Task: estimate the rev-vdW-DF2//r2SCAN+rVV10 result for the reaction O-SiH3* + NH3 → O-SiH2(NH2)* + H2 (co-reactant's ligand exchange; following O-H* + SiH3(NiPr2) → O-SiH3* + HNiPr2; the grafted Si is bonded to one O of the surface) on hydroxylated α-cristobalite SiO<sub>2</sub>(101) with 4.9 single silanols per nm² (slab model with a 1.63 nm² lateral cell) (remark: not checked against measurements).
Answer: adsorption energy before reaction (negative if bound) -0.70 eV, reaction energy with both reactants and products at infinite separation -0.89 eV, reaction energy to the adsorbed product state, referenced to the separated reactants, before desorption -0.95 eV and E<sub>des</sub> of the gaseous product 0.06 eV

Q: What does r2SCAN+rVV10 give for the reaction SiH3CH3(g) → SiH3* + CH3* (dissociative adsorption) at the two atoms of one dimer (bare Si and bare Si) on hydrogen-passivated (2×1) reconstruction of the silicon (001) surface, outside the reaction site (slab model with a 2.36 nm² lateral cell) (remark: not checked against measurements)?
A: The adsorption energy before reaction (negative if bound) is -0.48 eV and the reaction energy with the separated reactants as the zero of energy, to the product is -2.37 eV.